Calculated properties

At the HSE06 ΔSCF on r2SCAN geometries level, the vacancy–vacancy complex (VSe–VW) in 2H-tungsten(IV) selenide (2H polytype, at the measured lattice, charge 0, atom: Se with 3 W at 2.45 to 2.56 Å, 3.2 Å from the defect) (remark: such values missed their lab check, which had only other elements) shows a core-level Se 3d binding-energy shift (relative to the perfect crystal) of 0.24 eV.
At the PBEsol ΔSCF on r2SCAN geometries level, the Se–Sn complex (SeSi–SnSi) in diamond cubic elemental silicon (space group #227) (charge 0, atom: Se with 3 Si at 2.53 Å and 1 Sn at 2.70 Å, part of the defect) (remark: such values missed their lab check, which had only other elements; one k-point can split like atoms by about 0.3 eV; less sure, as charge may have moved towards the hole) shows a core-level Se 3d binding-energy shift (relative to Se on Si's site at charge 0) of -0.12 eV.